DFT results

At the r2SCAN+rVV10 level, amorphous In49Ga32Mg12Zn7 oxide (remark: a learned potential made the glass; this method failed its lab check; its conductivities tend to be low) shows an Allen-Feldman thermal conductivity at 300 K of 0.804 W/m·K and an α(300 K) of 0.313 mm²/s.
At the r2SCAN+rVV10 level, non-crystalline Si-Mg-O-N (cation ratio Si:Mg = 72:28, N/(N+O) = 0.4) (remark: a learned potential made the glass) shows a Cahill-Pohl minimum thermal conductivity at 300 K of 1.4 W/m·K, a Cahill–Pohl κ_min(T → ∞) of 1.8 W/m·K, a longitudinal sound velocity of 7.72 km/s and a transverse sound velocity vt of 4.41 km/s.
According to r2SCAN+rVV10, amorphous Ge50Sb13Si7S30 (remark: a learned potential made the glass) has a cv (harmonic, 500 K) of 0.377 kJ/(kg K) and a cv (harmonic, 600 K) of 0.381 kJ/(kg K).
According to r2SCAN+rVV10, amorphous As28Ge28Te23Se21 (remark: a learned potential made the glass; this method failed its lab check; its conductivities tend to be low) has a κAF at 600 K of 0.152 W/m·K.